Simulation summary

| crystal | case | functional | remark | result |
|---|---|---|---|---|
| bare (101̄0) surface of AlN | ordered monolayer of the phosphonic acid C11H26NO3P (R-PO(OH)2 → RPO3H* + H*, R = 11-aminoundecyl, H* on a surface anion), packing density 4.32 molecules/nm², 2 per supercell | BEEF-vdW on rev-vdW-DF2 geometries | not checked against measurements; protons moved, so the layer isn't quite the equation's product; the molecules pull a cation off the surface, and may etch it | reaction energy per molecule relative to the uncoated surface and gas-phase molecules (negative = favorable) -6.03 eV |
| Rh(111) (clean surface) | ordered monolayer of the phosphonic acid C11H26NO3P (R-PO(OH)2 → RPO3H* + ½ H2, R = 11-aminoundecyl), packing density 3.22 molecules/nm², 1 per supercell | rev-vdW-DF2 | not checked against measurements | reaction energy per molecule relative to the uncoated surface and gas-phase molecules (negative = favorable) -2.40 eV; areal reaction energy ΔE/A (uncoated surface and gas as reference, ΔE < 0 favorable) -7.7 eV/nm²; bare-surface work function Φ_0 5.46 eV |
| wurtzite ZnO, clean (101̄0) surface | ordered monolayer of the thiol C6H5F9S (R-SH → RS* + H*, R = 1H,1H,2H,2H-perfluorohexyl, H* on a surface anion), packing density 2.98 molecules/nm², 1 per supercell | rev-vdW-DF2 | not checked against measurements | reaction energy per molecule relative to the uncoated surface and gas-phase molecules (negative = favorable) -2.32 eV; areal reaction energy ΔE/A (uncoated surface and gas as reference, ΔE < 0 favorable) -6.9 eV/nm² |
| bare hexagonal La2O3(0001) | ordered monolayer of the phosphonic acid C12H27O3P (R-PO(OH)2 → RPO3H* + H*, R = dodecyl, H* on a surface anion), 4.99 molecules per nm², 2 per cell | rev-vdW-DF2 | not checked against measurements; protons moved, so the layer isn't quite the equation's product; includes a rearrangement of the surface | reaction energy per molecule relative to the uncoated surface and gas-phase molecules (negative = favorable) -3.26 eV; areal reaction energy ΔE/A (uncoated surface and gas as reference, ΔE < 0 favorable) -16.3 eV/nm² |
| bare (100) surface of MgO | ordered monolayer of the sulfonic acid C18H38O3S (R-SO3H → RSO3* + H*, R = octadecyl, H* on a surface anion), packing density 3.25 molecules/nm², 2 per supercell | rev-vdW-DF2 | not checked against measurements | reaction energy per molecule relative to the uncoated surface and gas-phase molecules (negative = favorable) -3.43 eV; areal reaction energy ΔE/A (uncoated surface and gas as reference, ΔE < 0 favorable) -11.1 eV/nm² |
| bare NiAl(110) | ordered monolayer of the carboxylic acid C12H25NO2 (R-COOH → RCOO* + ½ H2, R = 11-aminoundecyl), 3.46 molecules per nm², 2 per cell | BEEF-vdW on rev-vdW-DF2 geometries | not checked against measurements | reaction energy per molecule relative to the uncoated surface and gas-phase molecules (negative = favorable) -2.19 eV; bare-surface work function Φ_0 4.89 eV |
| bare Au(111) | ordered monolayer of the amine C12H27N (R-NH2 → RNH2*, R = dodecyl), 4.58 molecules per nm², 1 per cell | optB88-vdW on rev-vdW-DF2 geometries | not checked against measurements; without the herringbone reconstruction | reaction energy per molecule relative to the uncoated surface and gas-phase molecules (negative = favorable) -1.85 eV |
| bare Ir(111) | ordered monolayer of the phosphonic acid C6H6F9O3P (R-PO(OH)2 → RPO3H* + ½ H2, R = 1H,1H,2H,2H-perfluorohexyl), 3.14 molecules per nm², 2 per cell | rev-vdW-DF2 | not checked against measurements; a thicker slab probably binds a little more strongly | reaction energy per molecule relative to the uncoated surface and gas-phase molecules (negative = favorable) -1.68 eV; areal reaction energy ΔE/A (uncoated surface and gas as reference, ΔE < 0 favorable) -5.3 eV/nm² |
| uncovered (110) surface of TiO₂ with the rutile structure | ordered monolayer of the carboxylic acid C12H22O2 (R-COOH → RCOO* + H*, R = undec-10-enyl, H* on a surface anion), packing density 3.49 molecules/nm², 2 per supercell | r²SCAN+rVV10 on rev-vdW-DF2 geometries | not checked against measurements; sensitive to the slab's thickness; protons moved, so the layer isn't quite the equation's product | reaction energy per molecule relative to the uncoated surface and gas-phase molecules (negative = favorable) -2.59 eV |
| bare Pt(111) | ordered monolayer of the alcohol C10H5F17O (R-OH → RO* + ½ H2, R = 1H,1H,2H,2H-perfluorodecyl), 3 molecules per nm², 1 per cell | r²SCAN+rVV10 on rev-vdW-DF2 geometries | not checked against measurements | reaction energy per molecule relative to the uncoated surface and gas-phase molecules (negative = favorable) -0.47 eV; bare-surface work function Φ_0 5.84 eV |
| bare GaN(10-10) | ordered monolayer of C6H6O (R-OH → RO* + H*, R = phenyl, H* on a surface anion), 4.06 molecules per nm², 2 per cell | rev-vdW-DF2 | not checked against measurements | reaction energy per molecule relative to the uncoated surface and gas-phase molecules (negative = favorable) -2.85 eV; areal reaction energy ΔE/A (uncoated surface and gas as reference, ΔE < 0 favorable) -11.5 eV/nm² |
| bare Ni(111) | ordered monolayer of the alkyne C8H6 (R-C≡CH → RCC* + ½ H2, R = phenyl), 4.81 molecules per nm², 2 per cell | r²SCAN+rVV10 on rev-vdW-DF2 geometries | not checked against measurements | reaction energy per molecule relative to the uncoated surface and gas-phase molecules (negative = favorable) -2.29 eV; bare-surface work function Φ_0 5.02 eV |
| bare Al(111) | ordered monolayer of the carboxylic acid C11H5F17O2 (R-COOH → RCOO* + ½ H2, R = 1H,1H,2H,2H-perfluorodecyl), 2.42 molecules per nm², 1 per cell | optB88-vdW on rev-vdW-DF2 geometries | not checked against measurements; a thicker slab binds a little more weakly | reaction energy per molecule relative to the uncoated surface and gas-phase molecules (negative = favorable) -2.90 eV |
| bare Ti(0001) | ordered monolayer of the phosphonic acid C18H39O3P (R-PO(OH)2 → RPO3H* + ½ H2, R = octadecyl), 3.85 molecules per nm², 2 per cell | optB88-vdW on rev-vdW-DF2 geometries | not checked against measurements; r2SCAN+rVV10's magnetism here may be an artefact; a packing that reacted further is lower, so the layer may not last; without spin, though the layer may be magnetic | reaction energy per molecule relative to the uncoated surface and gas-phase molecules (negative = favorable) -5.80 eV |
| Si(111), with one OH on each top Si atom | ordered monolayer of the aminosilane C10H17NSi (O-H* + R-SiMe2(NMe2) → O-SiMe2R* + HNMe2, R = phenyl), packing density 3.13 molecules/nm², 2 per supercell | BEEF-vdW on rev-vdW-DF2 geometries | not checked against measurements; includes a rearrangement of the surface | reaction energy per molecule relative to the uncoated surface and gas-phase molecules (negative = favorable) -0.25 eV |
| bare (100) surface of TiN | ordered monolayer of the alkyne C8H6 (R-C≡CH → RCC* + ½ H2, R = phenyl), packing density 3.74 molecules/nm², 1 per supercell | BEEF-vdW on rev-vdW-DF2 geometries | not checked against measurements | reaction energy per molecule relative to the uncoated surface and gas-phase molecules (negative = favorable) -0.45 eV; bare-surface work function Φ_0 3.15 eV |
| bare m-ZrO₂(001) surface | ordered monolayer of the carboxylic acid C19H38O2 (R-COOH → RCOO* + H*, R = octadecyl, H* on a surface anion), packing density 2.48 molecules/nm², 2 per supercell | rev-vdW-DF2 | not checked against measurements; the surface may rebuild to a lower form; includes a rearrangement of the surface | reaction energy per molecule relative to the uncoated surface and gas-phase molecules (negative = favorable) -3.70 eV; areal reaction energy ΔE/A (uncoated surface and gas as reference, ΔE < 0 favorable) -9.2 eV/nm² |
| bare Ta(110) | ordered monolayer of the phosphonic acid C11H23O3P (R-PO(OH)2 → RPO3H* + ½ H2, R = undec-10-enyl), 4.35 molecules per nm², 1 per cell | BEEF-vdW on rev-vdW-DF2 geometries | not checked against measurements | reaction energy per molecule relative to the uncoated surface and gas-phase molecules (negative = favorable) -3.39 eV; bare-surface work function Φ_0 5.01 eV |
| β-Ga₂O₃, clean (010) surface | ordered monolayer of the phosphonic acid C8H19O3P (R-PO(OH)2 → RPO3H* + H*, R = octyl, H* on a surface anion), packing density 4.37 molecules/nm², 3 per supercell | optB88-vdW on rev-vdW-DF2 geometries | not checked against measurements; the uncoated surface has a lower, rebuilt form; protons moved, so the layer isn't quite the equation's product | reaction energy per molecule relative to the uncoated surface and gas-phase molecules (negative = favorable) -4.21 eV |
| H-passivated diamond(111) surface, with every outermost C atom capped by one H | ordered monolayer of the alkyne C20H38 (C-H* + R-C≡CH → C-CH=CHR*, R = octadecyl), packing density 5.21 molecules/nm², 2 per supercell | optB88-vdW on rev-vdW-DF2 geometries | not checked against measurements | reaction energy per molecule relative to the uncoated surface and gas-phase molecules (negative = favorable) -3.33 eV |
| bare (110) surface of RuO₂ | ordered monolayer of the sulfonic acid C8H18O3S (R-SO3H → RSO3* + H*, R = octyl, H* on a surface anion), packing density 5.1 molecules/nm², 2 per supercell | optB88-vdW on rev-vdW-DF2 geometries | not checked against measurements; r2SCAN+rVV10's magnetism here may be an artefact; not every molecule is bonded to the surface; protons moved, so the layer isn't quite the equation's product; without spin, though the layer may be magnetic | reaction energy per molecule relative to the uncoated surface and gas-phase molecules (negative = favorable) -2.95 eV |